DFT results

carbon-bridged OSG (SiCOH) with bridging CH<sub>2</sub>:O = 1:3 (model Si<sub>32</sub>C<sub>16</sub>O<sub>48</sub>H<sub>32</sub>), one Kr atom, bottleneck in one cell, ring of 12 Si + 3 C + 9 O, center 1.58 Å from the closest atom of the pristine glass, closest contact d(Kr–H) = 2.45 Å by rev-vdW-DF2 on r2SCAN+rVV10 geometries (remark: not checked against measurements; the glass is a bond-switching model) → permeation activation energy E<sub>P</sub> (maximum along the most favorable pathway through the glass, measured from the free gas) 0.54 eV, overall diffusion barrier along the optimal minimum-energy path (MEP) through the glass, referenced to the lowest-energy site 0.84 eV
B- and P-doped silica glass with B:P:Si = 3:2:14 (simulated as Si<sub>28</sub>B<sub>6</sub>P<sub>4</sub>O<sub>75</sub>), one H2O molecule, at the bottleneck in one glass model, encircled by 7 Si, 1 B, 3 P and 11 O atoms, centred 2.12 Å from the closest atom of the undistorted host, tightest contact 1.80 Å from guest H to host O by rev-vdW-DF2 on r2SCAN+rVV10 geometries (remark: not checked against measurements; the glass is a bond-switching model) → permeation activation energy E<sub>P</sub> (maximum along the most favorable pathway through the glass, measured from the free gas) 0.00 eV, overall diffusion barrier along the optimal minimum-energy path (MEP) through the glass, referenced to the lowest-energy site 0.90 eV
porous OSG (SiCOH) with CH3/Si = 2/3 (Si<sub>27</sub>C<sub>18</sub>O<sub>45</sub>H<sub>54</sub> cell), one H2O molecule, at the bottleneck in one periodic cell, closest contact 2.08 Å between H of the gas and O of the glass, opening centred 2.9 Å from the nearest atom of the undisturbed structure by PBE0-D3(BJ) on r2SCAN+rVV10 geometries (remark: the same calculation in r2SCAN+rVV10 missed its lab check on average over such films; the glass is a bond-switching model; a lower path may be missing) → permeation activation energy E<sub>P</sub> (maximum along the most favorable pathway through the glass, measured from the free gas) -0.24 eV, overall diffusion barrier along the optimal minimum-energy path (MEP) through the glass, referenced to the lowest-energy site 0.20 eV
organosilicate glass (SiCOH) with one methyl group to three Si (modelled as Si30C10O55H30), one Xe atom, at one cell's bottleneck, centred 0.87 Å from the nearest atom of the undisturbed glass, closest contact Xe to H 2.77 Å by PBE0-D3(BJ) on r2SCAN+rVV10 geometries (remark: not checked against measurements; the glass is a bond-switching model) → permeation activation energy E<sub>P</sub> (maximum along the most favorable pathway through the glass, measured from the free gas) 0.87 eV, overall diffusion barrier along the optimal minimum-energy path (MEP) through the glass, referenced to the lowest-energy site 1.32 eV
bond-switch-generated a-SiO<sub>2</sub> of normal density, one triplet O2 molecule, at the critical doorway of a single cell, a ring made of 7 Si and 7 O, centred 2.46 Å from the nearest atom in the unperturbed glass structure, O–O closest approach of 2.52 Å by r2SCAN on r2SCAN+rVV10 geometries (remark: the same calculation in r2SCAN+rVV10 missed its lab check on average over such films; the glass is a bond-switching model; the search can miss sites where the gas takes an electron or reacts) → permeation activation energy E<sub>P</sub> (maximum along the most favorable pathway through the glass, measured from the free gas) 0.66 eV
amorphous SiOCN with 11% H (modelled as Si40O40N18C10H14), one triplet O2 molecule, at one cell's bottleneck, in a ring of 10 Si, 4 C and 6 O atoms, centred 1.34 Å from the nearest atom of the undisturbed glass, closest contact O to H 2.14 Å by rev-vdW-DF2 on r2SCAN+rVV10 geometries (remark: not checked against measurements; the glass is a bond-switching model; the search can miss sites where the gas takes an electron or reacts; the barrier is only a lower bound for its path) → permeation activation energy E<sub>P</sub> (maximum along the most favorable pathway through the glass, measured from the free gas) 0.57 eV, overall diffusion barrier along the optimal minimum-energy path (MEP) through the glass, referenced to the lowest-energy site 0.87 eV
TiSi<sub>2</sub>O<sub>6</sub> with an amorphous structure, one H2 molecule, diffusion bottleneck of a single cell, in an Ti3Si4O7 ring, centered 2.05 Å from the closest atom of the guest-free glass, closest contact d(H–O) = 2.15 Å by r2SCAN+rVV10 (remark: not checked against measurements; a learned potential made the glass) → permeation activation energy E<sub>P</sub> (maximum along the most favorable pathway through the glass, measured from the free gas) 0.35 eV, overall diffusion barrier along the optimal minimum-energy path (MEP) through the glass, referenced to the lowest-energy site 0.48 eV, zero-point energy (ZPE) correction to the energy barrier for permeation 0.11 eV
amorphous C<sub>96</sub>H<sub>54</sub> (a-C:H, [H] = 36 at.%), one HCl molecule, one simulation cell's bottleneck, ring of 25 C atoms, centered 1.47 Å from the closest atom of the pristine glass, closest contact H···H = 1.94 Å by PBE0-D3(BJ) on r2SCAN+rVV10 geometries (remark: not checked against measurements; the glass is a bond-switching model; for the intact gas, which may also react with the glass) → permeation activation energy E<sub>P</sub> (maximum along the most favorable pathway through the glass, measured from the free gas) 2.15 eV, overall diffusion barrier along the optimal minimum-energy path (MEP) through the glass, referenced to the lowest-energy site 1.98 eV
amorphous SiO2 with one OH group to six Si (modelled as Si36O75H6), one Kr atom, at one cell's bottleneck, centred 0.87 Å from the nearest atom of the undisturbed glass, closest contact Kr to H 2.74 Å by PBE0-D3(BJ) on r2SCAN+rVV10 geometries (remark: not checked against measurements; the glass is a bond-switching model) → permeation activation energy E<sub>P</sub> (maximum along the most favorable pathway through the glass, measured from the free gas) 1.05 eV, overall diffusion barrier along the optimal minimum-energy path (MEP) through the glass, referenced to the lowest-energy site 1.22 eV
hydrogenated amorphous silicon carbonitride (a-SiCN:H, 21 at.% H, Si<sub>46</sub>N<sub>32</sub>C<sub>26</sub>H<sub>28</sub> cell), one Ar atom, bottleneck in one cell, ring of 8 Si + 4 C + 4 N, center 1.57 Å from the closest atom of the pristine glass, closest contact d(Ar–H) = 2.12 Å by r2SCAN on r2SCAN+rVV10 geometries (remark: not checked against measurements; the glass is a bond-switching model) → permeation activation energy E<sub>P</sub> (maximum along the most favorable pathway through the glass, measured from the free gas) 2.23 eV, overall diffusion barrier along the optimal minimum-energy path (MEP) through the glass, referenced to the lowest-energy site 2.29 eV
SiBCN glass (H atomic fraction 8%, model stoichiometry Si<sub>28</sub>B<sub>24</sub>N<sub>54</sub>C<sub>8</sub>H<sub>10</sub>), one H2 molecule, at the bottleneck of one cell, ring of 8 Si, 3 B and 11 N atoms, centered 1.91 Å from the nearest atom of the unperturbed glass, shortest contact H–H 1.86 Å by PBE0-D3(BJ) on r2SCAN+rVV10 geometries (remark: not checked against measurements; the glass is a bond-switching model; for the intact gas, which may also react with the glass) → permeation activation energy E<sub>P</sub> (maximum along the most favorable pathway through the glass, measured from the free gas) 0.22 eV, overall diffusion barrier along the optimal minimum-energy path (MEP) through the glass, referenced to the lowest-energy site 0.43 eV
hydrogenated amorphous silicon carbonitride (a-SiCN:H, 39 at.% H, Si<sub>36</sub>N<sub>22</sub>C<sub>28</sub>H<sub>54</sub> cell), one CH4 molecule, at the bottleneck of one cell, ring of 12 Si, 5 C and 7 N atoms, centered 1.4 Å from the nearest atom of the unperturbed glass, shortest contact H–H 1.85 Å by r2SCAN on r2SCAN+rVV10 geometries (remark: not checked against measurements; the glass is a bond-switching model) → permeation activation energy E<sub>P</sub> (maximum along the most favorable pathway through the glass, measured from the free gas) 2.08 eV, overall diffusion barrier along the optimal minimum-energy path (MEP) through the glass, referenced to the lowest-energy site 2.19 eV
SiCO glass without hydrogen (carbon content 9 at.%, represented by Si<sub>42</sub>C<sub>10</sub>O<sub>64</sub>), one CO2 molecule by r2SCAN on r2SCAN+rVV10 geometries (remark: not checked against measurements; the glass is a bond-switching model; for the intact gas, which may also react with the glass; in some cells one of the path's saddles is unconfirmed, so the barrier may be too low) → median percolation barrier for permeation through 5 glass cells, each measured from the free gas 0.67 eV, median percolation barrier for diffusion through 5 glass cells, each measured from its deepest site 0.90 eV
fluorosilicate glass (SiOF) with 7% F (modelled as Si36F8O68), one Xe atom by r2SCAN+rVV10 (remark: not checked against measurements; the glass is a bond-switching model) → median percolation barrier for permeation through 5 glass cells, each measured from the free gas 1.42 eV, permeation barrier height ΔE‡ + ΔZPE (highest point of the easiest path through the glass minus the free gas, median of 5 cells) 1.43 eV, median percolation barrier for diffusion through 5 glass cells, each measured from its deepest site 1.66 eV, ZPE-corrected E<sub>a</sub> for diffusion (energy maximum on the lowest-barrier route through the amorphous solid, relative to the deepest site, median of 5 cells) 1.66 eV
organosilicate glass (SiCOH) with one methyl group to each Si (modelled as Si22C22O33H66), one Ne atom, at one cell's bottleneck, centred 1.57 Å from the nearest atom of the undisturbed glass, closest contact Ne to H 2.44 Å by rev-vdW-DF2 on r2SCAN+rVV10 geometries (remark: not checked against measurements; the glass is a bond-switching model; what the saddle joins is unconfirmed; the barrier is only a lower bound for its path; one of the path's saddles is unconfirmed, so the barrier may be too low) → permeation activation energy E<sub>P</sub> (maximum along the most favorable pathway through the glass, measured from the free gas) 0.23 eV, overall diffusion barrier along the optimal minimum-energy path (MEP) through the glass, referenced to the lowest-energy site 0.33 eV
amorphous phosphosilicate with a 1:8 phosphorus-to-silicon atom ratio (represented by Si<sub>32</sub>P<sub>4</sub>O<sub>74</sub>), one Xe atom, diffusion bottleneck of a single cell, in an Si11P1O12 ring, centered 2.09 Å from the closest atom of the guest-free glass, closest contact d(Xe–O) = 2.76 Å by r2SCAN on r2SCAN+rVV10 geometries (remark: not checked against measurements; the glass is a bond-switching model) → permeation activation energy E<sub>P</sub> (maximum along the most favorable pathway through the glass, measured from the free gas) 2.40 eV, overall diffusion barrier along the optimal minimum-energy path (MEP) through the glass, referenced to the lowest-energy site 2.39 eV
non-crystalline SiC hydrogenated to 42 at.% H (cell formula Si<sub>40</sub>C<sub>44</sub>H<sub>60</sub>), one N2 molecule, at the bottleneck in one periodic cell, closest contact 2.11 Å between N of the gas and H of the glass, opening centred 1.39 Å from the nearest atom of the undisturbed structure by PBE0-D3(BJ) on r2SCAN+rVV10 geometries (remark: not checked against measurements; the glass is a bond-switching model) → permeation activation energy E<sub>P</sub> (maximum along the most favorable pathway through the glass, measured from the free gas) 0.98 eV, overall diffusion barrier along the optimal minimum-energy path (MEP) through the glass, referenced to the lowest-energy site 1.15 eV
Ta<sub>2</sub>O<sub>5</sub> with an amorphous structure, one N2 molecule, bottleneck of one cell, ring = 5 Ta + 5 O, d(bottleneck center–nearest atom) = 1.31 Å in the unperturbed host, guest–host d<sub>min</sub> = 2.41 Å for N···O by r2SCAN on r2SCAN+rVV10 geometries (remark: not checked against measurements; a learned potential made the glass; bonds of the glass change) → permeation activation energy E<sub>P</sub> (maximum along the most favorable pathway through the glass, measured from the free gas) 3.71 eV, overall diffusion barrier along the optimal minimum-energy path (MEP) through the glass, referenced to the lowest-energy site 3.77 eV
a-SiN:H ([H] = 20 at.%, cell composition Si<sub>44</sub>N<sub>62</sub>H<sub>26</sub>), one Kr atom, bottleneck of one cell, ring atoms: 6 Si and 6 N, center to nearest atom of unperturbed glass: 0.92 Å, shortest contact: 2.26 Å for Kr–H by rev-vdW-DF2 on r2SCAN+rVV10 geometries (remark: not checked against measurements; the glass is a bond-switching model) → permeation activation energy E<sub>P</sub> (maximum along the most favorable pathway through the glass, measured from the free gas) 5.10 eV, overall diffusion barrier along the optimal minimum-energy path (MEP) through the glass, referenced to the lowest-energy site 5.49 eV